HSE06@PBE predicts that the tetragonal BaO2 (001) surface (t_film = 10.3 Å) has a computed band gap of 4.05 eV.